DFT results

With PBEsol (partly with r2SCAN force constants) + T-matrix and Boltzmann transport, we obtain for a Se substitutional in c-Si (charge +2, no free-carrier scattering, 1e20 defects/cm³) (remark: the same calculation in r2SCAN missed its lab check on dopants that give free carriers; from a small supercell, whose images affect the defect strongly) a lattice thermal conductivity at 300 K with a boundary scattering length of 20 nm of 12.0 W m-1 K-1, a lattice thermal conductivity at 300 K with a boundary scattering length of 100 nm of 22.2 W m-1 K-1 and a lattice thermal conductivity at 300 K with a boundary scattering length of 1000 nm of 36.5 W m-1 K-1.
Calculations on a single Cu adatom on Mo(110) with Al in a quarter of its top layer with transition-state theory on RPBE with r2SCAN+rVV10's prefactor (remark: not checked against measurements; the added element's arrangement is assumed) yield a hopping rate per path in the easiest direction at 25 °C of 1.2e+06 s⁻¹, a hopping rate per path in the easiest direction at 100 °C of 2e+07 s⁻¹, a hopping rate per path in the easiest direction at 250 °C of 4.6e+08 s⁻¹ and a hopping rate per path in the easiest direction at 400 °C of 2.6e+09 s⁻¹.
Calculations on the reactant complex of the gas-phase oxidative addition Ir(C2H4)Cp + SiH2Cl2 → Ir(SiH2Cl)(C2H4)CpCl (singlet) with ωB97X-D3(BJ) yield an entropy with respect to the infinitely separated reactants (298 K, 1 bar) of -176.5 J/(mol K) and a net Hirshfeld charge on the first reactant moiety of -0.15 e.
Calculations on an O atom (bonded to 4 Zn; 3.07 Å from the defect) at interstitial H (charge -1; as H on metal; nearest metals Zn at 1.6 Å, In at 2.0 Å, Zn at 2.8 Å, Zn at 3.5 Å and Zn at 3.6 Å) in amorphous In-Ga-Zn oxide (In:Ga:Zn = 2:1:2) with HSE06 on r2SCAN geometries (remark: such values missed their lab check; a learned potential made the glass; usually not the lowest form at this charge) yield a ¹⁷O C_Q of -1.97 MHz.